First-principles data

We ran HSE06 with independent particles, at long wavelengths on SnGe<sub>2</sub>O<sub>6</sub> (C2/c, no. 15) and found that its long-wave birefringence by independent particles on HSE06's bands is 0.023 and its long-wave refractive index by independent particles on HSE06's bands is 1.73.
When Cu2SiS3 (Cmc21) is calculated with HSE06 with independent particles, at long wavelengths, the long-wave birefringence by independent particles on HSE06's bands is 0.079 and the long-wave refractive index by independent particles on HSE06's bands is 2.53.